Computed values

crystal; system; method; remark; result
wurtzite AlN alloyed with Mg and Si at 8.33% and 8.33% of the cation sites, respectively; (0001)-oriented film at -2% biaxial strain, single Al40Mg4Si4N48 special quasirandom structure; r²SCAN+rVV10; the same calculation in HSE06 missed its lab check; computed band gap (counting any defect levels) 4.41 eV
wurtzite GaN alloyed with Be and Hf at 8.33% and 8.33% of the cation sites, respectively; 0 GPa, Ga40Be4Hf4N48 quasirandom supercell, single configuration; HSE06 on r²SCAN+rVV10 geometries; this method missed its lab check; computed band gap (counting any defect levels) 3.22 eV
polar orthorhombic (Pca21) Hf0.5Zr0.5O2 with Y on 6.25% of the cation sites and P on 6.25% of the cation sites; stress-free, one quasi-random Hf14Zr14Y2P2O64 cell; HSE06 on r²SCAN+rVV10 geometries; not checked against measurements; computed band gap (counting any defect levels) 5.47 eV
AlN:Mg,Ti (16.7 and 16.7 cat%, respectively), layered hexagonal structure with the layers fixed flat; wz (0001) in-plane lattice, ε_∥ = +1%, 1 SQS, Al32Mg8Ti8N48; HSE06 on r²SCAN+rVV10 geometries; this method missed its lab check; computed band gap (counting any defect levels) 1.45 eV
Pca21 ZrO2 with N replacing 1.56% of the anions and F replacing 1.56% of the anions; zero stress, Zr32O62NF supercell, homogeneous polarization switching via the tetragonal phase; HSE06 on r²SCAN+rVV10 geometries; -; computed band gap (at the transition state) 5.41 eV
polar orthorhombic (Pca21) ZrO2 with uncompensated vacancies on 1.56% of the O sites; (001) film at +2% biaxial strain, Zr32O63 cell, uniform polarization reversal through the tetragonal structure; HSE06 on r²SCAN+rVV10 geometries; -; computed band gap (at the transition state) 2.26 eV
lanthanum-doped HfO2, antipolar orthorhombic phase (Pbca), 6.25% of cation sites doped, 1.56% of oxygen sites vacant as compensation; in-plane lattice fixed to the polar phase's (001) plane at -3% biaxial strain, most stable orientation of this phase, one Hf30La2O63 special quasirandom structure; HSE06 on r²SCAN+rVV10 geometries; not checked against measurements; computed band gap (counting any defect levels) 5.21 eV
TiO2/ZrO2 superlattice (anatase structure, (100) orientation); (m, n) = (2, 2) cation layers, stress σ = 0, space group P2/c; DD-PBE0 on r²SCAN+rVV10 geometries; not checked against measurements; computed band gap 4.49 eV